At the HSE06 on r²SCAN geometries level, an O atom (bonded to 3 In and 1 Ga; 2.60 Å from the defect) at interstitial H (charge -1; as H on metal; nearest metals Ga at 1.7 Å, Ga at 1.8 Å, Ga at 2.5 Å, In at 2.8 Å and Ga at 3.2 Å) in amorphous InGaZnO4 (cooled at 270 K/ps) (remark: such values missed their lab check; a learned potential made the glass; usually not the lowest form at this charge; includes a lasting rearrangement of the glass) shows a quadrupole coupling C_Q of ¹⁷O of -2.56 MHz.